Task: estimate the PBE0-D3(BJ)//ωB97X-D3(BJ) result for the gas-phase ligand exchange Ta((CH3)3CN)(N(CH3)2)3 + Al(CH3)3 → Ta((CH3)3CN)(N(CH3)2)2(CH3) + Al(N(CH3)2)(CH3)2 (remark: not checked against measurements).
Answer: reaction enthalpy at 298 K 0.5 kJ/mol

Task: estimate the r²SCAN-D4//ωB97X-D3(BJ) result for the gas-phase Ir(hfac)(CO)2 + CH3CH2I oxidative addition yielding Ir(C2H5)(hfac)I(CO)2 (hfac: hexafluoroacetylacetonate) (remark: the same calculation in ωB97M-V missed its lab check on transition metals' reaction enthalpies; the path may end in a higher isomer of the product).
Answer: reaction enthalpy at 298 K -69.8 kJ/mol

Q: What does PBE0-D3(BJ)//ωB97X-D3(BJ) give for the gas-phase formation of TiCl4 and BCl2CH3 from Ti(CH3)Cl3 and BCl3 via ligand exchange (remark: not checked against measurements)?
A: The reaction enthalpy at 298 K is -96.4 kJ/mol.

Q: What does ωB97M-V//ωB97X-D3(BJ) give for the bimolecular oxidative-addition reaction between RhCl3(g) and H2S(g) producing RhH(SH)Cl3(g) (remark: this method missed its lab check on transition metals' reaction enthalpies; a ground state's spin is unsure; a species has a lower, rearranged form)?
A: The reaction enthalpy at 298 K is 19.3 kJ/mol, the Gibbs energy of reaction at 100 °C and 1 bar is 70.4 kJ/mol, the Gibbs energy of reaction at 200 °C and 1 bar is 83.8 kJ/mol, the Gibbs energy of reaction at 300 °C and 1 bar is 96.8 kJ/mol and the Gibbs energy of reaction at 400 °C and 1 bar is 109.5 kJ/mol.

Q: What does ωB97M-V//ωB97X-D3(BJ) give for the gas-phase addition Mo((CH3)3CN)2Cl2 + NH3 → Mo((CH3)3CNH)((CH3)3CN)(NH2)Cl2 (remark: not checked against measurements)?
A: The reaction enthalpy at 298 K is -28.0 kJ/mol, the Gibbs energy of reaction at 100 °C and 1 bar is 33.6 kJ/mol, the Gibbs energy of reaction at 200 °C and 1 bar is 49.6 kJ/mol, the Gibbs energy of reaction at 300 °C and 1 bar is 65.4 kJ/mol and the Gibbs energy of reaction at 400 °C and 1 bar is 80.9 kJ/mol.

Q: What does PBE0-D3(BJ)//ωB97X-D3(BJ) give for the gas-phase conversion of VOCl3 to VO(SiCl3)Cl2 via silylation by Si2Cl6 with release of SiCl4 (remark: not checked against measurements; a species has a lower, rearranged form)?
A: The reaction enthalpy at 298 K is 21.9 kJ/mol.

Q: What does ωB97M-V//ωB97X-D3(BJ) give for the gas-phase protolysis WBr3Cl2 + HCl → WBr2Cl3 + HBr (remark: this method missed its lab check on transition metals' reaction enthalpies; strong spin-orbit coupling is left out)?
A: The reaction enthalpy at 298 K is 0.7 kJ/mol, the Gibbs energy of reaction at 100 °C and 1 bar is 1.9 kJ/mol, the Gibbs energy of reaction at 200 °C and 1 bar is 2.1 kJ/mol, the Gibbs energy of reaction at 300 °C and 1 bar is 2.2 kJ/mol and the Gibbs energy of reaction at 400 °C and 1 bar is 2.4 kJ/mol.

Task: estimate the PW6B95-D3(BJ)//ωB97X-D3(BJ) result for the bimolecular oxidative-addition reaction between Ni(CO)3(g) and HF(g) producing NiHF(CO)3(g) (remark: the same calculation in ωB97M-V missed its lab check on transition metals' reaction enthalpies; the path may end in a higher isomer of the product).
Answer: reaction enthalpy at 298 K 98.3 kJ/mol

Task: estimate the PW6B95-D3(BJ)//ωB97X-D3(BJ) result for the protonolysis reaction Rh(CH3O)F5(g) + CH3OH(g) → Rh(CH3O)2F4(g) + HF(g) (remark: the same calculation in ωB97M-V missed its lab check on transition metals' reaction enthalpies; spin-contaminated; a ground state's spin is unsure).
Answer: reaction enthalpy at 298 K -122.9 kJ/mol

Q: What does PBE0-D3(BJ)//ωB97X-D3(BJ) give for the gas-phase oxidative addition Rh(C2H4)(acac) + H2S → RhH(C2H4)(acac)(SH) (acac: acetylacetonate) (remark: the same calculation in ωB97M-V missed its lab check on transition metals' reaction enthalpies)?
A: The reaction enthalpy at 298 K is -111.0 kJ/mol.

Task: estimate the CCSD(T)//ωB97X-D3(BJ) result for the bimolecular oxidative-addition reaction between MoI4(g) and N2H4(g) producing Mo(NH2)2I4(g) (remark: the same calculation in ωB97M-V missed its lab check on transition metals' reaction enthalpies).
Answer: reaction enthalpy at 298 K -76.1 kJ/mol

Task: estimate the ωB97M-V//ωB97X-D3(BJ) result for the gas-phase insertion SiCl(CH3)3 + GeH2 → CH3Si(CH3)2GeH2Cl.
Answer: reaction enthalpy at 298 K -124.8 kJ/mol, Gibbs energy of reaction at 100 °C and 1 bar -69.6 kJ/mol, Gibbs energy of reaction at 200 °C and 1 bar -54.1 kJ/mol, Gibbs energy of reaction at 300 °C and 1 bar -38.6 kJ/mol and Gibbs energy of reaction at 400 °C and 1 bar -23.1 kJ/mol

Task: estimate the r²SCAN-D4//ωB97X-D3(BJ) result for the protonolysis reaction Ru(NH2)Cl3(g) + NH3(g) → Ru(NH2)2Cl2(g) + HCl(g) (remark: the same calculation in ωB97M-V missed its lab check on transition metals' reaction enthalpies).
Answer: reaction enthalpy at 298 K 12.0 kJ/mol

Q: What does ωB97M-V//ωB97X-D3(BJ) give for the gas-phase abstraction Ru(C6H6)(chd) + F → Ru(cyclo[CH2CHCHCHCHCH])(C6H6) + HF (chd: 1,3-cyclohexadiene) (remark: this method missed its lab check on transition metals' reaction enthalpies)?
A: The reaction enthalpy at 298 K is -207.6 kJ/mol, the Gibbs energy of reaction at 100 °C and 1 bar is -215.7 kJ/mol, the Gibbs energy of reaction at 200 °C and 1 bar is -218.0 kJ/mol, the Gibbs energy of reaction at 300 °C and 1 bar is -220.4 kJ/mol and the Gibbs energy of reaction at 400 °C and 1 bar is -222.7 kJ/mol.

Q: What does ωB97M-V//ωB97X-D3(BJ) give for the gas-phase formation of SiH(CH2CH3)2(CH3) and Zn(C2H5)(CH3) from SiH(CH2CH3)(CH3)2 and Zn(C2H5)2 via ligand exchange (remark: not checked against measurements)?
A: The reaction enthalpy at 298 K is -10.7 kJ/mol, the Gibbs energy of reaction at 100 °C and 1 bar is -10.4 kJ/mol, the Gibbs energy of reaction at 200 °C and 1 bar is -10.3 kJ/mol, the Gibbs energy of reaction at 300 °C and 1 bar is -10.1 kJ/mol and the Gibbs energy of reaction at 400 °C and 1 bar is -9.9 kJ/mol.

Task: estimate the r²SCAN-D4//ωB97X-D3(BJ) result for the gas-phase formation of RhH3 and BH2Cl from RhH2Cl and BH3 via ligand exchange (remark: not checked against measurements).
Answer: reaction enthalpy at 298 K -64.8 kJ/mol

Task: estimate the CCSD(T)//ωB97X-D3(BJ) result for the protonolysis reaction W(OH)2Cl4(g) + H2O(g) → W(OH)3Cl3(g) + HCl(g) (remark: the same calculation in ωB97M-V missed its lab check on transition metals' reaction enthalpies).
Answer: reaction enthalpy at 298 K -10.9 kJ/mol

Task: estimate the CCSD(T)//ωB97X-D3(BJ) result for the protonolysis reaction SiHCl2OCH3(g) + CH3OH(g) → SiCl2(OCH3)2(g) + H2(g).
Answer: reaction enthalpy at 298 K -106.9 kJ/mol

Q: What does r²SCAN-D4//ωB97X-D3(BJ) give for the protonolysis reaction Ru(OH)Cl(CO)3(g) + H2O(g) → Ru(OH)2(CO)3(g) + HCl(g) (remark: the same calculation in ωB97M-V missed its lab check on transition metals' reaction enthalpies)?
A: The reaction enthalpy at 298 K is 75.5 kJ/mol.

Task: estimate the CCSD(T)//ωB97X-D3(BJ) result for the gas-phase protolysis ReCl5 + N2H4 → Re(NH2NH)Cl4 + HCl (remark: the same calculation in ωB97M-V missed its lab check on transition metals' reaction enthalpies; strong spin-orbit coupling is left out).
Answer: reaction enthalpy at 298 K -86.7 kJ/mol

Q: What does PW6B95-D3(BJ)//ωB97X-D3(BJ) give for the gas-phase reaction WCl5 + cyclo[OSiH2OSiH2OSiH2OSiH2] → W(OSiH2OSiH2OSiH2OSiH2Cl)Cl4 (second reactant: a molecular model of a siloxane ring of four Si; surface modeled: silica) (remark: not checked against measurements; the new group bends back onto the metal, which a surface may not allow; strong spin-orbit coupling is left out)?
A: The reaction enthalpy at 298 K is -69.5 kJ/mol.

Task: estimate the PBE0-D3(BJ)//ωB97X-D3(BJ) result for the gas-phase protolysis SiH2I2 + (CH3)2NNH2 → SiHI2NHN(CH3)2 + H2.
Answer: reaction enthalpy at 298 K -59.1 kJ/mol

Q: What does PW6B95-D3(BJ)//ωB97X-D3(BJ) give for the gas-phase silylation Al(N(CH3)2)3 + Si2H6 → Al(N(CH3)2)2(SiH3) + SiH3N(CH3)2 (remark: not checked against measurements)?
A: The reaction enthalpy at 298 K is 26.7 kJ/mol.

Q: What does r²SCAN-D4//ωB97X-D3(BJ) give for the abstraction reaction Ti(CH3)Cl3 + H → Ti(CH2)Cl3 + H2 in the gas phase (remark: the same calculation in ωB97M-V missed its lab check on transition metals' reaction enthalpies)?
A: The reaction enthalpy at 298 K is -30.8 kJ/mol.

Task: estimate the PBE0-D3(BJ)//ωB97X-D3(BJ) result for the addition reaction Nb((CH3)3CN)(N(CH3)2)3(g) + CH3OH(g) → Nb((CH3)3CNH)(N(CH3)2)3(CH3O)(g) (remark: not checked against measurements).
Answer: reaction enthalpy at 298 K -70.8 kJ/mol

Task: estimate the r²SCAN-D4//ωB97X-D3(BJ) result for the gas-phase oxidative addition Ir(CH2CHCH2)(CO)3 + HI → IrH(CH2CHCH2)I(CO)3 (remark: the same calculation in ωB97M-V missed its lab check on transition metals' reaction enthalpies; the path may end in a higher isomer of the product).
Answer: reaction enthalpy at 298 K -58.6 kJ/mol

Q: What does PBE0-D3(BJ)//ωB97X-D3(BJ) give for the gas-phase formation of AlBrF2 and BBr2F from AlF3 and BBr3 via ligand exchange (remark: not checked against measurements)?
A: The reaction enthalpy at 298 K is -44.9 kJ/mol.

Task: estimate the PBE0-D3(BJ)//ωB97X-D3(BJ) result for Ga(CH3)3 + CH3CH(CH3)OH → Ga(CH3CH(CH3)O)(CH3)2 + CH4 (protonolysis, gas phase).
Answer: reaction enthalpy at 298 K -85.7 kJ/mol

Task: estimate the r²SCAN-D4//ωB97X-D3(BJ) result for the gas-phase insertion NbF5 + SiHCl → Nb(SiHClF)F4 (remark: the same calculation in ωB97M-V missed its lab check on transition metals' reaction enthalpies).
Answer: reaction enthalpy at 298 K -171.3 kJ/mol

Task: estimate the PW6B95-D3(BJ)//ωB97X-D3(BJ) result for the gas-phase ligand exchange Ta((CH3)3CN)(N(CH3)2)3 + BH3 → TaH((CH3)3CN)(N(CH3)2)2 + BH2N(CH3)2 (remark: not checked against measurements).
Answer: reaction enthalpy at 298 K -78.5 kJ/mol

Q: What does CCSD(T)//ωB97X-D3(BJ) give for the bimolecular oxidative-addition reaction between RhH(CO)3(g) and HBr(g) producing RhH2Br(CO)3(g) (remark: the same calculation in ωB97M-V missed its lab check on transition metals' reaction enthalpies)?
A: The reaction enthalpy at 298 K is -61.0 kJ/mol.

Q: What does ωB97M-V//ωB97X-D3(BJ) give for the gas-phase abstraction Ru(cod)(CO)3 + Cl → Ru(cyclo[CH2CH2CHCHCH2CHCHCH])(CO)3 + HCl (cod: 1,5-cyclooctadiene) (remark: this method missed its lab check on transition metals' reaction enthalpies)?
A: The reaction enthalpy at 298 K is -78.5 kJ/mol, the Gibbs energy of reaction at 100 °C and 1 bar is -89.9 kJ/mol, the Gibbs energy of reaction at 200 °C and 1 bar is -93.0 kJ/mol, the Gibbs energy of reaction at 300 °C and 1 bar is -96.2 kJ/mol and the Gibbs energy of reaction at 400 °C and 1 bar is -99.3 kJ/mol.